Formula & Symmetry & Case & Theory & Remark & Result \\
\hline
surface reaction HCO_ads → CH_ads + O_ads on Ti₅Si₃(0001), Si/Ti termination & - & - & r²SCAN+rVV10//rev-vdW-DF2 & not checked against measurements; run without spin, with rev-vdW-DF2's change with spin added; the program warned about an electronic state; an adsorbed atom has sunk below the surface & ΔE_r (each adsorbed species calculated separately) -2.66 eV \\
alpha-Al₂O₃ & R3̄c, No. 167 & Cu–Ca complex (Cuᵢ–Ca(Al)), charge +1, spin 1/2, about C1 symmetry, nucleus: O with 1 Cu at 1.86 Å, 3 Al at 1.87 to 2.08 Å and 1 Ca at 2.31 Å, 1.86 Å from the atom with the most spin & PBEsol on HSE06 geometries & - & ¹⁷O A_iso -30.8 MHz; anisotropic part b of the ¹⁷O hyperfine interaction (A∥ = a_iso + 2b) -24.2 MHz; ¹⁷O quadrupolar coupling constant C_Q -3.10 MHz; local spin population from Voronoi analysis 0.141 electrons \\
bare, unpassivated (101̄0) GaN & - & C atom (in C2H5Al; bonded to 2 H, C and Al) of reacted AlEt3 (split into C2H5Al (on Ga and N) and 2 × C2H5 (on Ga)), coverage 1.01 per nm² & r²SCAN+rVV10 & other products may be lower & length of the C–H bond 1.09 Å; interatomic distance between bonded C atoms 1.54 Å; length of the C–Al bond 1.95 Å; height above the topmost non-hydrogen atom of the adsorbate-free surface 3.0 Å \\
the gas-phase dissociative electron attachment e⁻ + Nb(CF3)Cl4 → Nb(CF3)Cl3 + Cl⁻ & - & - & r²SCAN-D4//ωB97X-D3(BJ) & not checked against measurements & E_th (thermochemical, 0 K) -0.24 eV \\
bare wurtzite ZnO(10-10) & - & etch step NF3(g) → F (on 1 Zn) + F (on 2 Zn) + NF (on 1 O), with the surface's Zn-O formed, and Zn-O parted (NF3 breaking its N-F bond), 1.34 nm² cell & r²SCAN+rVV10 & charges from the smooth valence density & atoms-in-molecules charge on the reacting zinc atom in the transition structure 1.29 e; atoms-in-molecules charge on the reacting oxygen atom in the transition structure -1.14 e; atoms-in-molecules charge on the reacting nitrogen atom in the transition structure 0.85 e; atoms-in-molecules charge on the reacting fluorine atom in the transition structure -0.46 e \\
tetragonal (P42/nmc) HfO₂ with N on 3.12% and H on 3.12% of the anion sites & - & stress-free, Hf32O60N2H2 cell & r²SCAN+rVV10 & - & average QTAIM atomic charge of Hf 2.72 e; average QTAIM atomic charge of O -1.37 e; average QTAIM atomic charge of H -0.62 e; average QTAIM atomic charge of N -1.77 e \\
bare Si0.5Ge0.5(100), with buckled dimers (p(2×2)) & - & one impact of a neutral 5 eV H atom, incident along the normal, on a line that passes 0.80 Å from Ge at the top and 1.81 Å from Ge 1.5 Å below the top, slab at 0 K, depths below the host's highest atom, negative above it & r²SCAN molecular dynamics & one trajectory, not a mean & potential energy gained by the system at time 10.4 fs -1.27 eV; potential energy gained by the system at time 12.3 fs -0.43 eV; potential energy gained by the system at time 18.4 fs -0.96 eV; potential energy gained by the system at time 23.8 fs -1.31 eV; potential energy gained by the system at time 31.4 fs -1.00 eV; potential energy gained by the system at time 37.5 fs 0.04 eV \\
homogeneous gas-phase protolytic reaction between Ta(CH₃O)₃(OH)₂ and H₂O producing Ta(CH₃O)₂(OH)₃ and CH₃OH & - & - & PW6B95-D3(BJ)//ωB97X-D3(BJ) & the same calculation in ωB97M-V missed its lab check on activation energies; the saddle lies below the separated products & activation enthalpy at 298 K relative to the separated reactants on the singlet surface -9.6 kJ mol⁻¹ \\
amorphous Ga-Zn oxide (Ga:Zn = 1:1) & - & O atom (neighbours Ga at 1.90 Å (which has 4 O), Ga at 1.93 Å (3 O), Zn at 2.06 Å (4 O), Zn at 2.20 Å (4 O); 2.77 Å from the defect) at an O vacancy holding one H (charge +1; as H on metal; the missing O was bonded to 2 Ga and 1 Zn; nearest metals Ga at 1.8 Å, Ga at 2.7 Å, Zn at 3.0 Å, Zn at 3.5 Å and Ga at 3.6 Å) & LAK ΔSCF on r²SCAN geometries & not checked against measurements; a learned potential made the glass; without the cell's charged background, about 0.2 eV higher per unit of positive charge & O 1s core-level shift (CLS) from the mean O binding energy in the pristine film 0.90 eV \\
silicon-rich hydrogenated amorphous silicon nitride (SiN:H) with 13% H (modelled as Si52N56H16) & - & reaction Si-N + HCl → Si-Cl + H-N of one molecule with one Si-N bond, at one 1.73 Å bond picked as typical, with the attacked Si bonded to 1 H, 2 N and 1 Si, and the leaving N to 3 Si at angles of 108° and 127° to the bond & rev-vdW-DF2 on r²SCAN+rVV10 geometries & barely checked against measurements; the glass is a bond-switching model; probably about 0.2 eV too low, to judge by coupled cluster on molecules; the highest of 2 saddles; the attacked bond doesn't fully break; a higher saddle may lie on the way & transition-state energy relative to the gas-phase molecule and pristine glass 1.21 eV; transition-state energy above the molecule's lowest state beside the bond 1.64 eV \\
clean m-ZrO₂(001) & - & etch step SF4(g) → 2 F (each on 2 Zr) + SF2 (on 1 O), with the surface's Zr-O parted (SF4 breaking its S-F bond), 1.07 nm² cell & ωB97M-V//r²SCAN+rVV10 & not checked against measurements; the surface is metastable, as it has a lower form & ΔE_rxn (separated reactants → product) -5.33 eV \\
galena (PbS) & - & Pt replacing Pb & DD-RSH-CAM & - & d_min(Pt–S), q = 0 2.39 Å; off-center displacement of Pt (charge state 0) 0.00 Å; d_min(Pt–S), q = -2 2.29 Å; off-center displacement of Pt (charge state -2) 1.72 Å \\
N₂H₄* → 2 NH₂* reaction on the (111) facet of Ir carrying 1.9 EtCp ligands per nm² & - & 1.61 nm² cell & harmonic transition-state theory on r²SCAN+rVV10//rev-vdW-DF2 & the same calculation in rev-vdW-DF2 missed its lab check on clean surfaces' barriers; any barrier to entering the layer is left out & log10 of the unblocked reaction probability per gas-surface encounter at 300 °C (no blocking by the layer) 0.0 \\
bixbyite In2O3 & Ia-3 & Mg on In's site next to a vacancy of O, on the In site with 6 O neighbours at a mean 2.19 Å, net spin 1 μB at charge +2 and 0 μB at charge +1, in a metastable form at charge +1 & HSE06 hybrid DFT & the host also self-traps holes; from an extrapolated curve; such barriers missed their lab check, and real ones can be far lower & ΔE_b for h⁺ capture (Marcus), initial charge state +1 0.19 eV \\
HfSiO4 & I41/amd & Si on Hf's site next to Si on Hf's site, charge -1, spin 1/2, about C1 symmetry, nucleus: O with 2 Si at 1.66 to 1.67 Å and 1 Hf at 2.31 Å, 1.67 Å from the atom with the most spin & r²SCAN on HSE06 geometries & this charge is never the stable one; in a test radical the isotropic part was over 25% off the all-electron value & ¹⁷O A_iso -38.5 MHz; anisotropic part b of the ¹⁷O hyperfine interaction (A∥ = a_iso + 2b) -6.34 MHz \\
amorphous indium gallium zinc oxide with an atomic ratio of In:Ga:Zn = 3:2:1 & - & In atom (with a share of the trapped electrons; neighbours O at 2.11, 2.12 and 2.17 Å; nearest metal In at 2.90 Å; 3.02 Å from the defect) at interstitial H (charge -1; as a hydroxyl; nearest metals Ga at 2.4 Å, In at 2.5 Å, In at 2.8 Å, In at 3.0 Å and In at 3.6 Å) & LAK ΔSCF on r²SCAN geometries & not checked against measurements; a learned potential made the glass; it may ionize in a larger cell; metals trap two of the electrons, and in HSE06 such forms are almost never as stable as charge +1; without the cell's charged background, about 0.2 eV higher per unit of positive charge & In 3d core-level shift (CLS) from the mean In binding energy in the pristine film -0.86 eV \\
amorphous indium gallium zinc oxide with an atomic ratio of In:Ga:Zn = 5:1:3 & - & O atom (of those within 4 Å) whose 1s level changes most at an O vacancy holding one H (charge +1) & LAK ΔSCF on r²SCAN geometries & not checked against measurements; a learned potential made the glass; without the cell's charged background, about 0.2 eV higher per unit of positive charge; some sites aren't minima in HSE06; some sites include a lasting rearrangement of the glass & average O 1s binding energy shift of 18 sites with respect to the O average in the defect-free film 0.08 eV; O 1s core-level shift (CLS) from the mean O 1s BE of the defect-free film, minimum across 18 sites -0.73 eV; O 1s binding energy minus its mean over O atoms in the defect-free film, highest of 18 sites 0.57 eV; ΔE_B(O 1s) averaged over the 4 sites with a first coordination shell of 3 In and 1 Zn, measured from the mean O value in the film without defects 0.03 eV \\
an O vacancy with added 2 F near the interface of orthorhombic Hf0.5Zr0.5O2(100) on amorphous SiO2 & - & 1.9 Å into the amorphous SiO2 from interface 1 & HISS & one site in one model; the defect moves or rebonds away from this site; a nearby site is lower; a lower state of another sort isn't counted; not checked against measurements & binding energy (positive if bound) relative to 2 free F atoms (Fermi level at the VBM of orthorhombic Hf0.5Zr0.5O2) 3.26 eV \\
indium gallium oxide (amorphous, 1 In per 5 Ga) & - & O atom (neighbours Ga at 1.85 Å (which has 4 O), Ga at 1.86 Å (4 O), In at 2.16 Å (5 O)), defect-free, quenched sample 2, 1 eV broadening, energy scale calibrated to ZnO's measured peak & LAK with a full core hole on r²SCAN geometries & not checked against measurements; a learned potential made the glass & O K-edge XAS peak cross-section (1st of 4 peaks) 1.17 Mb; σ_peak (O K-edge, 2nd of 4 peaks) 0.85 Mb; σ_peak (O K-edge XAS, peak 3 of 4) 0.56 Mb; O K-edge NEXAFS peak height (absolute cross section, 4th of 4 peaks) 0.36 Mb \\
reaction Cu(hfac)(vtms)(g) + 3 [Al(CH3)2Cl]2(g) → CuAl2(s) + Al(hfac)(CH3)2(g) + 3 Al(CH3)Cl2(g) + vtms(g) + 7/3 CH3CCH(g) + 35/6 H2(g) & - & hfac: hexafluoroacetylacetonate, vtms: vinyltrimethylsilane, SiC5H12 & CCSD(T) with measured sublimation enthalpies and rev-vdW-DF2's formation energy of the solid & - & ΔH_r at 298 K 8.24 eV \\
substitutionally Ta-doped Zn₂SnO₄ (P₄₁₂₂) (25% of Sn sites, 3.1×10²¹ cm⁻³) & - & periodic array of neutral dopants, at the undoped r2SCAN lattice, no spin-orbit coupling & r2SCAN meta-GGA & not checked against measurements; the mass is rough, as the band is strongly mixed & v_doped/v_undoped (band velocity at the Fermi surface, supercell folding corrected) 0.78 \\
hydroxylated monoclinic HfO2(-111), with 2.3 terminal OH and 2.3 bridging OH per nm² & - & Cl atom (bonded to Ge; accepting an H bond from O; one of 3 alike) of intact adsorbed GeCl4, coverage 0.76 per nm² & PBEsol ΔSCF on r²SCAN+rVV10 geometries & not checked against measurements; at best metastable, as a reacted form is lower & Cl 2p3/2 XPS chemical shift referenced to the Cl atom bonded to Ge in the free GeCl₄ molecule -2.92 eV \\
regular Si-O bond near the interface of nitrided SiO₂ on Si(001) & - & 0.9 Å into the amorphous SiO2 from interface 1, total charge 0, reaction: among the atoms of Si-O + H2O, a step that breaks O-H and forms Si-O and O-H & RPBE + transition-state theory with a kT/h prefactor & one path at one site in one model; a more direct path may be much lower; a higher saddle may be missing; not checked against measurements & log10 of the ZPE-corrected reverse rate constant in s⁻¹ at 125 °C 7.4; log10 of the ZPE-corrected reverse rate constant in s⁻¹ at 400 °C 9.9 \\
Ge(100)-(2×1), with one Cl on each dimer atom & - & one impact of a neutral 25 eV Ar atom, incident along the normal, aimed at a point 0.1 Å from the highest Ge atom, on a line that passes 0.70 Å from Cl 2.0 Å above the top and 0.10 Å from Ge at the top, slab at 0 K, depths below the host's highest atom, negative above it & r²SCAN molecular dynamics & one trajectory, not a mean & lattice kinetic energy of the slab at time 41.6 fs 17.92 eV; lattice kinetic energy of the slab at time 57 fs 17.41 eV; lattice kinetic energy of the slab at time 92.3 fs 15.25 eV; lattice kinetic energy of the slab at time 128.6 fs 9.49 eV; lattice kinetic energy of the slab at time 209.6 fs 6.93 eV; lattice kinetic energy of the slab at time 251.6 fs 7.13 eV \\
amorphous InGaZnO₄ with 6.9 OH/nm² & - & band of the Ga-O stretch of OH bonded to Ga (the higher in wavenumber of 2 such; one mode per cell) at the reacting site before the step O-H* + O-AlCl2* → (O)2AlCl* + HCl (earlier: AlCl3 monomer binds at O-H and loses Cl as HCl), 1.2 nm² cell & DFT (PBEsol) & such values missed their lab check in r2SCAN+rVV10; one small patch, and a learned potential made the glass; other bonds also changed, which the equation doesn't show & harm. freq. 661 1/cm \\
the reaction Al(Me-amd)I2* → AlI2* + Me-amd* on Al-terminated Ni2Al3(10-11) & - & Me-amd: N,N'-dimethylacetamidinate & harmonic transition-state theory on RPBE//rev-vdW-DF2 & an adsorbate has partly split; only an estimate, as no saddle converged & log10(k_1/s⁻¹), forward step, T = 200 °C 1.2; log10(k_1/s⁻¹), forward step, T = 300 °C 3.5; log10(k_1/s⁻¹), forward step, T = 400 °C 5.0 \\
TiC/Zn₀.₆₇Mg₀.₃₃O/TiC stack in short circuit ((0001)-oriented wurtzite film, C-terminated (111) electrodes) & - & 8 cation planes thick, ordered alloy with zigzag chains of the rarer cation, rock-salt TiC strained to fit the film, single domain & LDA on r²SCAN+rVV10 geometries & the same calculation in r2SCAN+rVV10 missed its lab check; the electrode is strained by up to 6.1%; an electrode reconstructed; an interface reacted; a band edge may be pinned at the Fermi level; includes any change in the interface's bonding & n-type Schottky barrier for P away from the electrode relative to P toward it 1.06 eV \\
Ru(CO)₄/RuAl(100) (Al termination, CH₃CH(CH₂)CH₃ precoverage 1.9 nm⁻²) & - & 1.07 nm² cell & rev-vdW-DF2 & an adsorbed state may be short-lived; it may split as it lands & shortest interfacial Ru–Al bond, adsorbate Ru to surface Al 2.58 Å; shortest interfacial C–Ru bond, adsorbate C to surface Ru 2.02 Å; shortest interfacial C–Al bond, adsorbate C to surface Al 2.15 Å; shortest interfacial O–Al bond, adsorbate O to surface Al 1.91 Å; longest Ru-C bond length in the adsorbate 2.29 Å; longest C-O bond length in the adsorbate 1.32 Å \\
cassiterite (SnO₂) & - & Zn–Nb complex (Zn(Sn)–Nb(Sn)), charge +1, spin 1, about C1 symmetry, nucleus: Nb with 6 O at 1.83 to 2.10 Å, part of the defect, 4.89 Å from the atom with the most spin & PBEsol on HSE06 geometries & not checked against measurements; not a gapped ground state in this method; the sign means little, as η is near 1 & eQV_zz/h of the ⁹³Nb nucleus -42.2 MHz \\
SiH₂Cl₂(ads) → SiH₂Cl(ads) + Cl(ads) on Si-terminated TaSi₂(101̄2), CH₃O-precovered at 7.9 nm⁻² & - & 1.53 nm² cell & rev-vdW-DF2 & this method missed its lab check on clean surfaces' barriers; the layer has a lower arrangement that the search missed; the saddle has no imaginary mode on a rigid slab; the surface itself rearranges; counts from the reactant's rearranged layer; the top may be too high, as its layer is in a higher form than the reactant's; the search may have missed a lower arrangement of the layer; may include a further rebuilding of the surface; a lower path, on which other bonds change too, may exist; the barrier may be too low, as DFT didn't follow the whole path & transition-state energy relative to the gas-phase reactant 0.64 eV \\
an In vacancy near the interface of pseudomorphic In0.5Ga0.5As on InP(001) & - & 0.8 Å into the InP from interface 1, at a site bonded to 2 As + 2 P & HISS & one site in one model; the defect moves or rebonds away from this site; not converged with the cell's size; the same calculation in HSE06 missed its lab check & effective correlation energy U for defect charge q = +2 -0.56 eV; effective correlation energy U for defect charge q = +1 1.13 eV \\
indium gallium oxide (amorphous, 1 In per 2 Ga) & - & defect-free, quenched sample 6 & r²SCAN ΔSCF & such values missed their lab check; a learned potential made the glass & offset of the average oxygen 1s minus indium 3d binding-energy difference from the crystalline In₂O₃ value 0.31 eV; shift in mean XPS binding energy difference (O 1s − Ga 2p), referenced to crystalline β-phase Ga₂O₃ -0.18 eV \\